Calculated properties

clean m-HfO2(001), Cl atom (bonded to Ti, and to 2 Hf of the surface) of intact adsorbed TiCl4, coverage = 0.95/nm2; HSE06 ΔSCF on r²SCAN+rVV10 geometries (remark: its lab check passed, but had no case like this; the surface is metastable, as it has a lower form; at best metastable, as a reacted form is lower); Cl 2p3/2 binding energy (referenced to the vacuum level of the adsorbate-free surface, calibrated to one measured line) 204.98 eV
Ir(111)-(2×2) with 0.25 ML of O in fcc sites, Cl atom (bonded to Si) of intact adsorbed SiMe2Cl2, coverage = 0.98/nm2; r²SCAN ΔSCF on r²SCAN+rVV10 geometries (remark: its lab check passed, but had no case like this; at best metastable, as a reacted form is lower; the hole is probably overscreened in this small cell); Cl 2p3/2 core-level binding energy relative to EF (calibrated against one experimental peak) 199.75 eV
bare (101) surface of anatase TiO2, Cl atom (bonded to Si, and to Ti of the surface) of intact adsorbed SiMe3Cl, coverage = 0.86/nm2; PBEsol ΔSCF on r²SCAN+rVV10 geometries (remark: its lab check passed, but had no case like this; at best metastable, as a reacted form is lower); Cl 2p3/2 binding energy (referenced to the vacuum level of the adsorbate-free surface, calibrated to one measured line) 205.09 eV
hydroxylated wurtzite ZnO(10-10) (OH_t 3.0 nm⁻², OH_br 3.0 nm⁻², H2O 3.0 nm⁻²), Cl atom (in ClH2Si; bonded to Si) of the adsorbed product of the step O-H* + SiH2Cl2 → O-SiH2Cl* + HCl, coverage = 0.75/nm2; r²SCAN ΔSCF on r²SCAN+rVV10 geometries (remark: its lab check passed, but had no case like this; the product may have lower forms); Cl 2p3/2 binding energy (referenced to the vacuum level of the adsorbate-free surface, calibrated to one measured line) 204.50 eV
pristine bixbyite-type Y2O3(111), Cl atom (bonded to 3 Y of the surface) of reacted HfCl4 (split into Cl3Hf (on O and Y) and Cl (on Y)), coverage = 0.52/nm2; r²SCAN ΔSCF on r²SCAN+rVV10 geometries (remark: its lab check passed, but had no case like this; other products may be lower); Cl 2p3/2 binding energy (referenced to the vacuum level of the adsorbate-free surface, calibrated to one measured line) 203.11 eV